Simulation summary

* Ni$_{13}$Pt$_2$ (space group P$\bar{1}$), F$_{\mathrm{i}}$: r²SCAN (remark: with the framework broken) binding energy of one added F atom 1.94 eV
* Mg$_2$Ag$_5$Sn (space group Pbam), F$_{\mathrm{i}}$: r²SCAN binding energy of one added F atom 3.23 eV, volume that one added F atom takes up 14.6 Å³, change of the cell's net moment with one F atom added 0.00 μB
* Cd$_5$Te$_4$Se (space group P3m1), F$_{\mathrm{i}}$: r²SCAN+rVV10 (remark: may include the filling of a band) binding energy of one added F atom 1.97 eV
* Ni$_9$GaB$_8$ (space group Cmcm), F$_{\mathrm{i}}$: r²SCAN binding energy of one added F atom 0.31 eV, volume that one added F atom takes up 10.4 Å³, change of the cell's net moment with one F atom added 0.00 μB
* Ta$_3$W$_5$ (space group Im$\bar{3}$m), F$_{\mathrm{i}}$: r²SCAN binding energy of one added F atom -1.22 eV, volume that one added F atom takes up 11.3 Å³, change of the cell's net moment with one F atom added 0.00 μB
* Sr$_3$W$_2$O$_9$ (space group C2/c), F$_{\mathrm{i}}$: r²SCAN (remark: with the framework broken) binding energy of one added F atom 1.00 eV
* AlZr4N3 (space group P63/mmc), interstitial F: r²SCAN binding energy of one added F atom 3.46 eV, volume that one added F atom takes up 3.6 Å³, change of the cell's net moment with one F atom added 0.00 μB
* ZnZr8N4 (space group I4/m), interstitial F: r²SCAN binding energy of one added F atom 3.80 eV, volume that one added F atom takes up 8.8 Å³, change of the cell's net moment with one F atom added 0.00 μB
* ZnTi$_6$N$_4$ (space group Cmcm), F$_{\mathrm{i}}$: r²SCAN binding energy of one added F atom 2.15 eV, volume that one added F atom takes up 8.0 Å³, change of the cell's net moment with one F atom added 0.00 μB
* Hf5CN4 (space group R-3m), interstitial F: r²SCAN binding energy of one added F atom 0.26 eV, volume that one added F atom takes up 11.7 Å³, change of the cell's net moment with one F atom added 0.00 μB
* Li$_5$Sr$_2$Pd$_5$ (space group Pmmm), F$_{\mathrm{i}}$: r²SCAN binding energy of one added F atom 5.89 eV, volume that one added F atom takes up 3.1 Å³, change of the cell's net moment with one F atom added 0.00 μB
* Zr$_3$Al$_3$C$_5$ (space group P6$_3$/mmc), F$_{\mathrm{i}}$: DFT-LDA binding energy of one added F atom 1.45 eV, volume that one added F atom takes up 7.2 Å³, change of the cell's net moment with one F atom added 0.00 μB
* Zr$_2$AlC MAX phase, F$_{\mathrm{i}}$: r²SCAN binding energy of one added F atom 3.98 eV, volume that one added F atom takes up 2.5 Å³, change of the cell's net moment with one F atom added 0.00 μB
* CuGa$_5$O$_8$ (space group F$\bar{4}$3m), F$_{\mathrm{i}}$: r²SCAN binding energy of one added F atom 1.72 eV, volume that one added F atom takes up 6.4 Å³, change of the cell's net moment with one F atom added 1.47 μB
* delta′-NbN (space group P63/mmc), interstitial F: GGA-PBEsol binding energy of one added F atom -1.65 eV, volume that one added F atom takes up 10.7 Å³, change of the cell's net moment with one F atom added 0.00 μB
* Hg$_2$CdTe$_3$ (space group Cc), F$_{\mathrm{i}}$: r²SCAN+rVV10 binding energy of one added F atom 2.20 eV, volume that one added F atom takes up -4.2 Å³, change of the cell's net moment with one F atom added 0.00 μB
* Re$_2$RhPt$_8$ (space group C2/m), F$_{\mathrm{i}}$: r²SCAN binding energy of one added F atom -2.16 eV, volume that one added F atom takes up 15.7 Å³, change of the cell's net moment with one F atom added 0.00 μB
* HfTi3C2 (space group P-3m1), interstitial F: r²SCAN binding energy of one added F atom 4.23 eV, volume that one added F atom takes up 3.8 Å³, change of the cell's net moment with one F atom added 1.47 μB
* Fe7Pt6 (space group R-3m), interstitial F: r²SCAN binding energy of one added F atom -0.38 eV, volume that one added F atom takes up 18.1 Å³, change of the cell's net moment with one F atom added 2.11 μB
* Sc$_3$PS$_2$ (space group Immm), F$_{\mathrm{i}}$: r²SCAN binding energy of one added F atom 2.60 eV, volume that one added F atom takes up 13.4 Å³, change of the cell's net moment with one F atom added 0.00 μB
* Hf$_2$AlN MAX phase (space group P6$_3$/mmc), F$_{\mathrm{i}}$: r²SCAN binding energy of one added F atom 3.39 eV, volume that one added F atom takes up 4.6 Å³, change of the cell's net moment with one F atom added 0.00 μB
* Ti$_4$Ge$_3$Si (space group P2$_1$/m), F$_{\mathrm{i}}$: r²SCAN binding energy of one added F atom 1.03 eV, volume that one added F atom takes up 10.7 Å³, change of the cell's net moment with one F atom added 0.00 μB
* Pt$_2$Te (space group P6$_3$/mmc), F$_{\mathrm{i}}$: r²SCAN (remark: sensitive to the k-mesh, with the framework broken) binding energy of one added F atom 0.90 eV
* Ba$_2$Hf$_3$O$_8$ (space group C2/m), F$_{\mathrm{i}}$: r²SCAN (remark: with the framework broken) binding energy of one added F atom 1.25 eV